Calculated properties

dissociation of adsorbed Hf(NH)I₂ into adsorbed HfNI₂ and H on the Hf/N-terminated HfN(100) surface by optB88-vdW//rev-vdW-DF2 (remark: this method puts whole depositions too far uphill; the program warned about an electronic state) => ΔE of reaction with adsorbates at infinite separation -0.08 eV
α-cristobalite SiO2(101) with 4.9 single silanols per nm², band of the Si-H stretch of SiH3 bonded to O (2 modes per cell) at the reacting site after the step Hf-O-H* + SiH3(NiPr2) → Hf-O-SiH3* + HNiPr2 (earlier: HfCl4 binds at O-H and loses Cl as HCl, then H2O replaces the grafted group's Cl with OH, releasing HCl (three times)), 1.6 nm² cell by PBEsol (remark: not checked against measurements; the product may have lower forms; rough, from few k-points) => I_IR per cell (in-plane, x + y) 160 km/mol
aqueous [Zr(C2H5NO2)(OH)2(H2O)4]²⁺, dodecahedral, singlet, ligand bound by 2 carboxyl O, protonated at amine N; ligand, in any protonation state: glycinate by ωB97M-V/SMD//B3LYP-D4 with 12 explicit outer waters => summed IAO partial charge of the outer waters 0.52 e
one CO2 molecule on free-standing monolayer h-BN with a triangular nine-atom hole (six B and three N) whose 9 rim atoms each carry one H, at the maximum of the minimum-energy path through the sheet by r²SCAN+rVV10 (remark: within the noise) => 5th highest normal-mode frequency of the guest in the harmonic, frozen-sheet approximation 95 cm⁻¹, 6th highest normal-mode frequency of the guest in the harmonic, frozen-sheet approximation 73 cm⁻¹, 7th highest normal-mode frequency of the guest in the harmonic, frozen-sheet approximation 58 cm⁻¹, 8th highest normal-mode frequency of the guest in the harmonic, frozen-sheet approximation 5 cm⁻¹, imaginary frequency along the path in the rigid-sheet approximation 70 cm⁻¹
polar Pca2₁ phase of Hf₀.₅Zr₀.₅O₂ with 12.5 cat.% Nd and compensating vacancies on 3.12% of O sites, fully relaxed (zero stress), one Hf₁₄Zr₁₄Nd₄O₆₂ SQS realization, single ferroelectric domain, Voigt axes 1 ∥ long lattice vector and 3 ∥ P counted from fluorite by PBEsol (remark: not checked against measurements) => e33 -0.90 C m⁻², e31 -0.24 C m⁻², e32 -1.08 C m⁻², e15 0.19 C m⁻², e24 0.76 C m⁻²
amorphous In-Zn oxide (In:Zn = 1:1), O atom (neighbours Zn at 1.92 Å (which has 4 O), Zn at 2.02 Å (4 O), In at 2.13 Å (6 O), Zn at 2.45 Å (5 O); 2.28 Å from the defect) at an O vacancy (charge 0; the missing O was bonded to 1 In and 3 Zn; nearest metals In at 1.5 Å, Zn at 1.7 Å, Zn at 2.4 Å, Zn at 2.4 Å and In at 3.4 Å) by LAK on r²SCAN geometries (remark: such values missed their lab check; a learned potential made the glass; the sign means little, as η is near 1) => ¹⁷O quadrupolar coupling constant C_Q -2.64 MHz, asymmetry η_Q of the quadrupole coupling tensor 0.94
amorphous In2O3, O atom (bonded to 4 In at 2.13 to 2.30 Å), defect-free, quenched sample 2 by r²SCAN with semicore states (remark: such values missed their lab check; a learned potential made the glass) => ¹⁷O quadrupolar coupling constant C_Q 2.30 MHz
H interstitial in amorphous In-Ga-O (In:Ga = 1:2), realization no. 8 of the 180-atom cell, electron chemical potential at the CBM, atomic reference ½H₂ by r²SCAN (remark: a learned potential made the glass; not checked against measurements) => formation energy of the energetically most favourable site, charge +1 -1.15 eV, most-stable-site formation energy (charge -1, only hydridic H counted at -1) 0.94 eV
clean (0001)-oriented β-Si₃N₄ surface, etch step *NH + HBr(g) → Br (on 1 Si) + *NH-H (HBr splitting its H-Br bond; once the site has reacted with 1 HBr), computational cell spanning 1.50 nm² in the surface plane by r²SCAN+rVV10 (remark: the surface is metastable, as it has a lower form; charges from the smooth valence density) => Σq_Bader (gas-derived atoms, TS) 0.03 e, Σq_Bader (gas-derived atoms, products adsorbed) -0.19 e
the gas-phase dissociative ionization e⁻ + AsO2Br → AsOBr⁺ + O + 2 e⁻ by B2GP-PLYP-D3(BJ)//ωB97X-D3(BJ) (remark: not checked against measurements) => thermochemical reaction threshold ΔE(0 K) 13.45 eV
rock-salt MgO supercell with 1 of its 16 Mg atoms replaced by Be, pseudomorphic (111) layer, biaxial strain ε_∥ = -1%, sp. gr. Cm by LDA (remark: not checked against measurements) => total-energy difference (strained minus stress-free cell) 3.1 meV per formula unit, ½(σ_11 + σ_22) in the film plane (positive when tensile) -3.4 GPa
gas-phase reaction Zr(OH)(OMe)3 → Zr(OH)(OMe)2 + OMe by a collision-limit estimate on ωB97M-V//PBE0-D3(BJ) (remark: not checked against measurements) => upper-bound log10 k(p→∞) at 200 °C, with k in s⁻¹ -32.3, upper-bound log10 k(p→∞) at 300 °C, with k in s⁻¹ -23.3, upper-bound log10 k(p→∞) at 400 °C, with k in s⁻¹ -16.9
an adlayer of CH2CHCHCH2 on Mo(110), 1.12 nm² cell by rev-vdW-DF2 => WF at 0.9 per nm² 4.28 eV, Δq_Bader per adsorbate (mean, negative for electron gain) at 0.9 nm⁻² -1.16 e, WF at 1.8 per nm² 3.86 eV, Δq_Bader per adsorbate (mean, negative for electron gain) at 1.8 nm⁻² -1.16 e, WF at 2.7 per nm² 3.52 eV, Δq_Bader per adsorbate (mean, negative for electron gain) at 2.7 nm⁻² -1.15 e
silicon–potassium neutral-atom pair in isolation, lowest-lying state found, taken as positive with the positive pole at K by scalar-relativistic r²SCAN => dipole moment at a separation of 0.15 Å -1.24 D, dipole moment at a separation of 0.2 Å -2.55 D, dipole moment at a separation of 0.25 Å -3.09 D, dipole moment at a separation of 0.3 Å -3.47 D, dipole moment at a separation of 0.35 Å 1.83 D, dipole moment at a separation of 0.4 Å 1.26 D
a-InGaZnO₄ at a low density of 5.24 g/cm³, O atom (neighbours Ga at 1.83 Å (which has 4 O), Ga at 1.87 Å (3 O), In at 2.34 Å (5 O); 2.72 Å from the defect) at an O vacancy (charge +1; the missing O was bonded to 2 Ga and 1 Zn; nearest metals Ga at 1.8 Å, Zn at 2.1 Å, Ga at 2.7 Å, Zn at 3.1 Å and Zn at 3.6 Å) by HSE06 on r²SCAN geometries (remark: a learned potential made the glass; this form is never the stable one in HSE06) => s-projected atomic spin population (PAW sphere) 0.008 electrons, p contribution to the atom's net spin in its projector augmented-wave (PAW) sphere 0.042 electrons
nitrogen–cesium neutral-atom pair in isolation, lowest potential curve found, separated-atom asymptote set to zero by scalar-relativistic Hartree-Fock (remark: not checked against measurements) => interaction potential at an internuclear distance of 1.1 Å 46.54 eV, interaction potential at an internuclear distance of 1.2 Å 29.20 eV, interaction potential at an internuclear distance of 1.3 Å 18.66 eV, interaction potential at an internuclear distance of 1.4 Å 12.36 eV, interaction potential at an internuclear distance of 1.5 Å 8.650 eV, interaction potential at an internuclear distance of 1.6 Å 6.454 eV